S on O's site in monoclinic HfO2 in P21/c (on the O site with 3 Hf neighbours at a mean 2.08 Å, net spin 0 μB at charge +6 and 1 μB at charge +5, in a metastable form at charge +6) was studied in HSE (remark: it has rearranged away from the named sites; the same atoms are lower as another defect; one charge is never the lowest (negative U); an unsure charge correction; such energies were too low in their lab check), where its vertical emission energy for radiative electron capture at charge state +6 equals 1.99 eV.